According to DFT-r2SCAN, trigonal BiRh<sub>3</sub>S<sub>6</sub> [P-31c] has a calculated least direct gap of 0.76 eV. According to DFT-r2SCAN, trigonal NbIn<sub>7</sub>S<sub>2</sub> [P-3m1] has a volume of 24.4 Å³/atom.